First-principles data

At the RPBE level, a single Cr atom adsorbed on Fe(100) (remark: functionals disagree on its spin) shows an energy change upon incorporation by exchange with a surface atom of -0.303 eV.
At the r2SCAN+rVV10 level, a lone Co adatom on the Pt-alloyed Cu(100) surface, with Pt in 25% of top-layer sites (remark: the added element's arrangement is assumed) shows an energy change upon incorporation by exchange with a surface atom of -0.183 eV.
According to r2SCAN+rVV10, a lone Cu adatom on the Zn-alloyed Al(111) surface, with Zn in 25% of top-layer sites (remark: the added element's arrangement is assumed) has an energy change upon incorporation by exchange with a surface atom of -0.572 eV.
According to r2SCAN+rVV10, a lone W adatom on the Mo-alloyed Ta(110) surface, with Mo in 25% of top-layer sites (remark: the added element's arrangement is assumed) has an energy change upon incorporation by exchange with a surface atom of -0.496 eV.
According to RPBE, a single Pt atom adsorbed on Ni(100) has an energy change upon incorporation by exchange with a surface atom of -0.044 eV.
According to r2SCAN+rVV10, an isolated Ir adatom on strained Au(111) (in-plane εxx = εyy = −3%) (remark: functionals disagree on its spin) has an energy change upon incorporation by exchange with a surface atom of -2.071 eV.
At the DFT (PBEsol) level, a single Si adatom on Rh(110) shows an energy change upon incorporation by exchange with a surface atom of 0.211 eV.
At the DFT (PBEsol) level, a single Au atom adsorbed on Ir(110) shows an energy change upon incorporation by exchange with a surface atom of 0.784 eV.
At the r2SCAN+rVV10 level, a lone W adatom on the Pd-alloyed Mo(110) surface, with Pd in 25% of top-layer sites (remark: the added element's arrangement is assumed) shows an energy change upon incorporation by exchange with a surface atom of -2.215 eV.